formula  symmetry  method  absorptive part of the interband relative permittivity at 0.5 eV  absorptive part of the interband relative permittivity at 0.75 eV  absorptive part of the interband relative permittivity at 1 eV  absorptive part of the interband relative permittivity at 1.25 eV  absorptive part of the interband relative permittivity at 1.5 eV  absorptive part of the interband relative permittivity at 2 eV
LaPd9Au3  C2/m  DFT-r2SCAN  76  50  36  31  26  20